Computed values

Task: estimate the r2SCAN result for the neutral W_Mo defect in W₄Mo (space group I4/m) (supercell of 25 atoms, under tungsten-rich conditions).
Answer: defect formation enthalpy ΔHf 0.0 eV

Q: What does PBEsol+D3(BJ) give for the neutral V_In defect (site 8 of 8) in In₈P₃Sb₅ (space group R3m) (48-site supercell, all Δμ = 0 relative to the elemental phases) (remark: doubtful: it includes the strain energy of another functional's geometry)?
A: The defect formation enthalpy ΔHf is 2.7 eV.

Task: estimate the r2SCAN+rVV10 result for the neutral V_Ni defect in Sc₄PdNi₂Ag (space group R3̄m) (32-site supercell, all Δμ = 0 relative to the elemental phases).
Answer: defect formation enthalpy ΔHf 1.4 eV

Task: estimate the PBEsol result for the neutral Brᵢ defect in Fr₄ClBr₃ (space group Pm3̄m) (32-site supercell, all Δμ = 0 relative to the elemental phases).
Answer: defect formation enthalpy ΔHf 1.1 eV

Task: estimate the SevenNet-0 (machine-learned potential) result for a neutral Te-on-Se antisite (site 2 of 3) in Hf4S3Se3Te2 (space group P1) (24-atom cell, from the pure elements) (remark: doubtful: it includes the strain energy of another functional's geometry).
Answer: defect formation enthalpy ΔHf 0.9 eV

Task: estimate the r2SCAN result for a neutral C interstitial in TiTe (space group P4/nmm) (32-atom cell, Ti-rich) (remark: doubtful: it includes the strain energy of another functional's geometry).
Answer: defect formation enthalpy ΔHf 1.8 eV

Task: estimate the PBEsol result for a neutral P vacancy (site 4 of 6) in In6AlP6Sb (space group R3m) (42-atom cell, from the pure elements) (remark: doubtful: it relaxed to a cell whose proportions differ from the given one's by over 8%).
Answer: defect formation enthalpy ΔHf 2.6 eV

Task: estimate the LDA result for the neutral Zr_Y defect (site 2 of 2) in Y₂MnZrS₆ (space group R3) (30-site supercell, all Δμ = 0 relative to the elemental phases) (remark: doubtful: it includes the strain energy of another functional's geometry).
Answer: defect formation enthalpy ΔHf 1.8 eV

Task: estimate the r2SCAN+SOC result for the neutral V_Mo defect in TiTaWMo (space group F4̄3m) (32-site supercell, all Δμ = 0 relative to the elemental phases).
Answer: defect formation enthalpy ΔHf 2.9 eV

Q: What does r2SCAN give for the neutral V_Pb defect (site 4 of 4) in Pb₆Se₅Te (space group Pmmm) (24-site supercell, all Δμ = 0 relative to the elemental phases)?
A: The defect formation enthalpy ΔHf is 2.5 eV.

Q: What does vdW-DF-cx give for the neutral V_Ga defect (site 7 of 7) in Ga₇AlAs₂Sb₆ (space group Pm) (32-site supercell, all Δμ = 0 relative to the elemental phases) (remark: doubtful: it includes the strain energy of another functional's geometry)?
A: The defect formation enthalpy ΔHf is 1.8 eV.

Task: estimate the SevenNet-0 (machine-learned potential) result for the neutral Ag_Te defect (next to 4 Ni) in AgNi₅Te₈ (space group I4̄m2) (28-site supercell, all Δμ = 0 relative to the elemental phases).
Answer: defect formation enthalpy ΔHf 1.3 eV

Task: estimate the HSE06 result for the neutral Cᵢ defect in Sc₃ZnO (space group P6₃/m) (30-site supercell, all Δμ = 0 relative to the elemental phases) (remark: doubtful: it includes the strain energy of another functional's geometry).
Answer: defect formation enthalpy ΔHf -0.4 eV

Task: estimate the PET-MAD-S 1.6 (machine-learned potential) result for the neutral Caᵢ defect in CaIn₂Ga₂ (space group I4/mmm) (25-site supercell, all Δμ = 0 relative to the elemental phases).
Answer: defect formation enthalpy ΔHf 1.4 eV

Task: estimate the SevenNet-0 (machine-learned potential) result for the neutral V_F defect (12-fold site) in Ba₂CuF₆ (space group Cmce) (36-site supercell, all Δμ = 0 relative to the elemental phases).
Answer: defect formation enthalpy ΔHf 2.8 eV

Q: What does PBEsol give for the neutral Inᵢ defect in Ag₁₂CuIn₃ (space group P4/mmm) (32-site supercell, all Δμ = 0 relative to the elemental phases) (remark: doubtful)?
A: The defect formation enthalpy ΔHf is 3.4 eV.